Computed values

## gas-phase dissociative electron attachment e⁻ + AuMe → Au + CH3⁻
r2SCAN-D4//ωB97X-D3(BJ) results
remark: not checked against measurements
thermodynamic threshold energy at 0 K: 2.84 eV

## gas-phase dissociative electron attachment e⁻ + InMe(NiPr2) → InMe + NiPr2⁻
ωB97M-V//ωB97X-D3(BJ) results
remark: not checked against measurements
thermodynamic threshold energy at 0 K: 0.30 eV

## MoClBr⁺ + Br + 2e⁻ channel in electron ionization of gaseous MoClBr2
PBE0-D3(BJ)//ωB97X-D3(BJ) results
remark: not checked against measurements
thermodynamic threshold energy at 0 K: 11.86 eV

## gas-phase dissociative electron attachment e⁻ + IrCp(SMe2) → Ir(SMe2) + Cp⁻
B2GP-PLYP-D3(BJ)//ωB97X-D3(BJ) results
remark: not checked against measurements; a ground state's spin is unsure
thermodynamic threshold energy at 0 K: 1.91 eV

## formation of the WOI⁺/O⁻ ion pair in electron collisions with free WO2I molecules
r2SCAN-D4//ωB97X-D3(BJ) results
remark: not checked against measurements
thermodynamic threshold energy at 0 K: 13.96 eV

## IrOCl3⁻ formation by electron attachment to gas-phase IrOCl4 with loss of a neutral chlorine atom
PBE0-D3(BJ)//ωB97X-D3(BJ) results
remark: not checked against measurements; a ground state's spin is unsure
thermodynamic threshold energy at 0 K: -2.16 eV

## gas-phase ion-pair formation e⁻ + BBr3(PMe3) → BBr3⁻ + PMe3⁺ + e⁻
PBE0-D3(BJ)//ωB97X-D3(BJ) results
remark: not checked against measurements
thermodynamic threshold energy at 0 K: 8.29 eV

## the gas-phase dissociative ionization e⁻ + TeCl → Te + Cl⁺ + 2 e⁻
r2SCAN-D4//ωB97X-D3(BJ) results
remark: not checked against measurements
thermodynamic threshold energy at 0 K: 15.75 eV

## gas-phase dissociative ionization e⁻ + Si(vinyl)F3 → Si(vinyl)F2⁺ + F + 2 e⁻
PBE0-D3(BJ)//ωB97X-D3(BJ) results
remark: not checked against measurements
thermodynamic threshold energy at 0 K: 14.26 eV

## the gas-phase dissociative ionization e⁻ + AlMe(SiMe3) → Al(SiMe3)⁺ + CH3 + 2 e⁻
PBE0-D3(BJ)//ωB97X-D3(BJ) results
remark: not checked against measurements
thermodynamic threshold energy at 0 K: 8.71 eV

## gas-phase dissociative electron attachment e⁻ + SnCl(NMe2) → Sn(NMe2) + Cl⁻
ωB97M-V//ωB97X-D3(BJ) results
remark: not checked against measurements
thermodynamic threshold energy at 0 K: 0.55 eV

## gas-phase dissociative ionization e⁻ + SiF(OMe) → Si(OMe)⁺ + F + 2 e⁻
CCSD(T)//ωB97X-D3(BJ) results
remark: not checked against measurements
thermodynamic threshold energy at 0 K: 12.73 eV

## gas-phase dissociative ionization e⁻ + AcOnBu → CH3C(O)OCH2 + nPr⁺ (rearranged) + 2 e⁻, parent molecule: butyl acetate
r2SCAN-D4//ωB97X-D3(BJ) results
remark: a structure keeps a stray imaginary mode
thermodynamic threshold energy at 0 K: 10.60 eV

## process IrH(PF3)4(g) + e⁻ → Ir(PF3)4(g) + H⁺(g) + 2e⁻
B2GP-PLYP-D3(BJ)//ωB97X-D3(BJ) results
remark: not checked against measurements
thermodynamic threshold energy at 0 K: 17.10 eV

## electron-impact fragmentation of V(NH2)3 gas into the positive ion V(NH2)2⁺ and the negative ion NH2⁻
CCSD(T)//ωB97X-D3(BJ) results
remark: not checked against measurements
thermodynamic threshold energy at 0 K: 9.74 eV

## the gas-phase dissociative ionization e⁻ + NbOBr → NbO⁺ + Br + 2 e⁻
PBE0-D3(BJ)//ωB97X-D3(BJ) results
remark: not checked against measurements
thermodynamic threshold energy at 0 K: 11.08 eV

## process NiPr2(g) + e⁻ → (CH3)2CHNC(CH3)2(g) + H⁺(g) + 2e⁻, parent molecule: diisopropylaminyl radical
ωB97M-V//ωB97X-D3(BJ) results
remark: not checked against measurements
thermodynamic threshold energy at 0 K: 14.65 eV

## gas-phase dissociative electron attachment e⁻ + SnMe3(NEt2) → SnMe2(NEt2) + CH3⁻
r2SCAN-D4//ωB97X-D3(BJ) results
remark: not checked against measurements
thermodynamic threshold energy at 0 K: 2.61 eV

## dissociative electron attachment to gas-phase CoCl2(NH2) producing CoCl2⁻ and NH2
r2SCAN-D4//ωB97X-D3(BJ) results
remark: not checked against measurements
thermodynamic threshold energy at 0 K: -0.59 eV

## HfH2(SH)⁺ + H + 2e⁻ channel in electron ionization of gaseous HfH3(SH)
ωB97M-V//ωB97X-D3(BJ) results
remark: not checked against measurements
thermodynamic threshold energy at 0 K: 10.50 eV

## formation of the GaHI⁺/H⁻ ion pair in electron collisions with free GaH2I molecules
B2GP-PLYP-D3(BJ)//ωB97X-D3(BJ) results
remark: not checked against measurements
thermodynamic threshold energy at 0 K: 9.78 eV

## the gas-phase dissociative electron attachment e⁻ + Hdmae → dmae⁻ + H, parent molecule: 2-dimethylaminoethanol, dmae: 2-dimethylaminoethoxyl radical
r2SCAN-D4//ωB97X-D3(BJ) results
remark: not checked against measurements
thermodynamic threshold energy at 0 K: 2.50 eV

## gas-phase ion-pair formation e⁻ + BBr3(SMe2) → BBr2(SMe2)⁺ + Br⁻ + e⁻
B2GP-PLYP-D3(BJ)//ωB97X-D3(BJ) results
remark: not checked against measurements
thermodynamic threshold energy at 0 K: 6.28 eV

## the gas-phase dissociative electron attachment e⁻ + CF3CH2OH → CF3CH2⁻ + OH, parent molecule: 2,2,2-trifluoroethanol
r2SCAN-D4//ωB97X-D3(BJ) results
remark: not checked against measurements
thermodynamic threshold energy at 0 K: 2.44 eV

## gas-phase dissociative ionization e⁻ + nOctSH → CH3CH2CH2CH2CH2CH2CH2CHSH⁺ + H + 2 e⁻, parent molecule: 1-octanethiol
CCSD(T)//ωB97X-D3(BJ) results
remark: not checked against measurements
thermodynamic threshold energy at 0 K: 10.63 eV

## process WF5Cl(g) + e⁻ → WF5(g) + Cl⁺(g) + 2e⁻
B2GP-PLYP-D3(BJ)//ωB97X-D3(BJ) results
remark: not checked against measurements
thermodynamic threshold energy at 0 K: 16.21 eV

## the gas-phase dissociative ionization e⁻ + Zn(SiH3) → Zn⁺ + SiH3 + 2 e⁻
ωB97M-V//ωB97X-D3(BJ) results
remark: not checked against measurements
thermodynamic threshold energy at 0 K: 10.06 eV

## gas-phase dissociative electron attachment e⁻ + GeH(OMe)2 → GeH(OMe)⁻ + OCH3
r2SCAN-D4//ωB97X-D3(BJ) results
remark: not checked against measurements
thermodynamic threshold energy at 0 K: 1.38 eV

## gas-phase ion-pair formation e⁻ + HfCp2H2 → HfCpH2⁺ + Cp⁻ + e⁻
r2SCAN-D4//ωB97X-D3(BJ) results
remark: not checked against measurements
thermodynamic threshold energy at 0 K: 9.43 eV

## gas-phase dissociative ionization e⁻ + SiF2(OEt) → SiF2 + OEt⁺ (rearranged) + 2 e⁻
ωB97M-V//ωB97X-D3(BJ) results
remark: not checked against measurements
thermodynamic threshold energy at 0 K: 8.88 eV

## the gas-phase dissociative electron attachment e⁻ + Nb(O)H3 → NbH3⁻ + O
PBE0-D3(BJ)//ωB97X-D3(BJ) results
remark: not checked against measurements
thermodynamic threshold energy at 0 K: 6.32 eV

## gas-phase reaction e + ZnCl(O2CH) → ZnCl + O2CH⁺ + 2e with rearrangement of the cation
r2SCAN-D4//ωB97X-D3(BJ) results
remark: not checked against measurements
thermodynamic threshold energy at 0 K: 11.91 eV